Simulation summary

When K2Pt(CO3)2 (C2/m) is calculated with r²SCAN shifted to the HSE06 gap, the refractive index extrapolated to infinite wavelength is 1.70, the ε∞ is 2.88, the n(589 nm) is 1.72, the birefringence in the long-wavelength limit is 0.176, the 589 nm birefringence is 0.191 and the Abbe value is 41.

We ran r²SCAN+rVV10 on Cs3Sc3PaSe8 (R-3m) and found that its computed electronic band gap is 0.3 eV.

We ran r2SCAN meta-GGA on Li3PaZr2Se6 (C2/m) and found that its computed electronic band gap is 0.0 eV.

We ran r2SCAN meta-GGA on Mn2Pd3 (I4/mmm) and found that its Mn 3d partial density of states at the Fermi level per eV per Mn atom is 0.15 and its Pd 4d partial density of states at the Fermi level per eV per Pd atom is 0.14.